Calculated properties

Q: What does PET-MAD-S 1.6 (machine-learned potential) give for the (100) Zr₂RuGe₂ surface (P4/mbm, tetragonal) (d_slab = 16.1 Å)?
A: The surface energy per unit area is 2.1 J/m².

Task: estimate the HSE06 result for a v_Mg (q = 0) center (site 1 of 5) in Mg₁₄InSn (P4/mmm, tetragonal) (32-atom supercell, referenced to the pure elements) (remark: doubtful: it includes the strain energy of another functional's geometry).
Answer: defect formation enthalpy ΔHf 0.7 eV

Task: estimate the MACE-MPA-0 (machine-learned potential) result for a Zr_Ti center (next to 12 Mn and 4 Ti) in Ti₃Mn₈Ga (P3m1, trigonal) (substitution level 1/9).
Answer: substitution energy E_sub 0.5 eV

Task: estimate the HSE06 result for a Ge_Co center (site 1 of 2) in α-Co₂Si (substitution level 1/16) (remark: doubtful).
Answer: substitution energy E_sub 0.7 eV

Q: What does r²SCAN+D3(BJ) give for a P_O center (2-fold site) in CuSiO₃ (Pmma, orthorhombic) (substitution level 1/18) (remark: not the ground state)?
A: The substitution energy E_sub is 5.6 eV.

Task: estimate the MACE-MPA-0 (machine-learned potential) result for Ca4Ta4SO13 (P1) (close pair).
Answer: binding energy Eb of the defect pair (negative for attraction) -0.601 eV

Task: estimate the HSE12s result for a neutral Ag vacancy in Sc2Zr2Ag (I4/mmm) (25-atom cell).
Answer: DOS within ~0.4 eV of EF 1.129 states/eV per atom

Q: What does LDA give for a freestanding sheet of CoI₃ (C2/m, monoclinic) (2-layer-thick film)?
A: The ionization potential (IP) is 5.5 eV.

Task: estimate the PBEsol result for a Sn_Zn (q = 0) center in La₅Zn₂Sn (I4/mcm, tetragonal) (periodic cell with 32 atoms).
Answer: DOS within ~0.4 eV of EF 1.209 states/eV per atom

Task: estimate the rVV10 result for UCoGe (Pnma, orthorhombic).
Answer: DOS within ~0.4 eV of EF 1.532 states/eV per atom, spin polarization near EF 44.61 % and maximum atom-resolved spin moment 1.093 Bohr magnetons

Task: estimate the PBEsol result for a Ga_Zn center in CaCu₂Zn₂ (I4/mmm, tetragonal) (substitution level 1/10).
Answer: DOS within ~0.4 eV of EF 0.442 states/eV per atom

Task: estimate the mBEEF result for Hf4CrN4 (I4/m).
Answer: magnetization M 0.2 Bohr magnetons per atom

Task: estimate the HSE06 result for the (001) surface of InAlSe2 (C2/c) (12.3 Å film).
Answer: conduction band minimum below the vacuum level 3.7 eV

Q: What does MACE-MPA-0 (machine-learned potential) give for a Sr_Pr center in PrNi₂Ge₂ (I4/mmm, tetragonal) (substitution level 1/5)?
A: The substitution energy E_sub is 1.0 eV.

Q: What does r2SCAN give for MgPb₄S₂Se₃ (R3m, rhombohedral)?
A: The enthalpy of formation is -0.8 eV per atom.

Task: estimate the r²SCAN+SOC result for the (110) ordered W₀.₆₂₅Mo₀.₃₇₅ surface (P4/mmm, tetragonal) (d_slab = 6.7 Å) (remark: doubtful: it includes the strain energy of another functional's geometry).
Answer: surface energy per unit area 3.4 J/m²